Computed values

Within r2SCAN+D3(BJ), trigonal Br2GeLa2 (P-3m1) (+3.38% shear strain between [1-100] and [11-20]) (remark: doubtful) is found to have a reciprocal of the direction-averaged inverse hole effective mass of 0.960 m₀.